{"formula": "monoclinic Sn2Ge2S3Te", "sg": "Pm", "case": "atomically thin sheet, 1 layer thick", "xc": "rev-vdW-DF2", "remark": "doubtful", "ionization energy [eV]": 4.76}
{"formula": "TiSi2", "case": "(001) film, about 7 Å thick, with Mo for the outermost Si", "xc": "DFT (PBEsol)", "density of states within about 0.2 eV of the Fermi level [states/eV per atom]": 0.743}